Computed values

| formula | theory | remark | ΔG$_{ads}$ (harmonic approximation, 200 °C, 10 Pa) [eV] | ΔG$_{ads}$ (harmonic approximation, 300 °C, 10 Pa) [eV] | ΔG$_{ads}$ (harmonic approximation, 400 °C, 10 Pa) [eV] |
|---|---|---|---|---|---|
| MoO$_{2}$Br$_{2}$_ads on molybdenum (321) | r2SCAN+rVV10//rev-vdW-DF2 | the same calculation in rev-vdW-DF2 missed its lab check on binding energies; some starts fell apart, so it may be short-lived | -5.73 | -5.44 | -5.15 |